Calculated properties

Calculations on rock-salt ZnO (Fm-3m) (-0.5% uniaxial strain along [111]) with vdW-DF-cx yield a strain energy per atom of 0.220 meV atom⁻¹ and a σ_uniaxial (tensile > 0) of -1.403 GPa.
Calculations on chalcopyrite BeSiN₂ (-1% biaxial strain in the (110) plane) with PBEsol yield a strain energy per atom of 3.114 meV atom⁻¹ and an avg. in-plane stress (+ = tension) of -5.874 GPa.